{"formula": "inverse Heusler Fe2CoSi", "sg": "F-43m", "case": "(210) surface", "xc": "r²SCAN", "surface energy σ [J m⁻²]": 2.5}
{"formula": "orthorhombic Zr2Sn(101) surface", "sg": "Pnma", "xc": "r²SCAN", "surface energy σ [J m⁻²]": 1.4}
{"formula": "orthorhombic TiNb3Re2B4(001) surface", "sg": "Amm2", "xc": "DFT-LDA", "surface energy σ [J m⁻²]": 3.8}
{"formula": "tetragonal Pt3Sn(213) surface", "sg": "I4/mmm", "xc": "r²SCAN", "surface energy σ [J m⁻²]": 1.2}